Within r2SCAN+rVV10, La$_{3}$GaO (#221) is found to have an unscreened free-electron (Drude) plasma energy of 4.02 eV, an energy of the lowest-lying plasmon of 8.39 eV, a plasmonic figure of merit −ε′/ε″ at 633 nm of 0.50, a total solar absorptance of an opaque surface of 39 %, a visible light transmission (VLT) through a 10 nm film of 26 % and an average interband contribution to Im(ε) in the 800–2500 nm range of 29.
Within r2SCAN, SrIr (P63/mmc) is found to have a mean Bader effective charge Q$_{B}$ of Sr of 1.34 e and a mean Bader effective charge Q$_{B}$ of Ir of -1.34 e.
Within r2SCAN, Fe4Rh (I4/m) is found to have a CIE L* of 79, an a* of 1, a b* value of 3 and a CIELAB chroma C* of 3.
Y6Ge2Se3S (C2/m) was studied in r2SCAN, where its Im ε$_{inter}$ at ħω = 0.5 eV equals 5.7, its Im ε$_{inter}$ at ħω = 0.75 eV equals 3.0, its Im ε$_{inter}$ at ħω = 1 eV equals 2.3, its Im ε$_{inter}$ at ħω = 1.25 eV equals 3.7, its Im ε$_{inter}$ at ħω = 1.5 eV equals 5.8 and its Im ε$_{inter}$ at ħω = 2 eV equals 8.0.
Within r2SCAN+rVV10, NaTcBr₅ (C2/c) is found to have a mean Bader effective charge Q$_{B}$ of Na of 0.89 e, a mean Bader effective charge Q$_{B}$ of Tc of 1.40 e and a mean Bader effective charge Q$_{B}$ of Br of -0.46 e.
Ba$_{6}$SrCa$_{2}$ (#69) was studied in r2SCAN, where its magnitude of the Ca quadrupole coupling constant equals 0.101 MHz and its highest zero-field quadrupole resonance frequency of the Ca nuclei equals 0.020 MHz.
Within r2SCAN+U, Mn$_{3}$Cr$_{3}$Sb$_{2}$O$_{16}$ (#8) is found to have a computed bandgap energy of 0.09 eV.
Ni2CrSnO6 (R3) was studied in r2SCAN+U, where its minimum chromium–oxygen bond distance d$_{min}$ equals 1.95 Å, its minimum nickel–oxygen bond distance d$_{min}$ equals 2.00 Å and its minimum tin–oxygen bond distance d$_{min}$ equals 2.02 Å.
Ba$_{2}$CmO$_{4}$ (#55) was studied in HSE06, where its computed minimum direct band gap equals 1.88 eV.
Ca3Sn4 (Immm) was studied in r2SCAN, where its density equals 4.61 g cm⁻³.
Within r2SCAN+U, Cu$_{3}$CoF$_{8}$ (#1) is found to have a ratio of bulk to shear moduli (K/G) of 2.81, a longitudinal wave speed c$_{L}$ of 4.00 km s⁻¹, a v$_{t}$ of 1.96 km s⁻¹, a mean sound velocity v$_{m}$ of 2.21 km s⁻¹, a Debye temperature (Θ$_{D}$) of 279 K and an amorphous limit of the lattice thermal conductivity of 0.80 W/(m K).
Y6Rh5Cu (Cmmm) was studied in r2SCAN, where its CIE L* equals 73, its a* equals 7, its b* value equals 11 and its CIELAB chroma C* equals 14.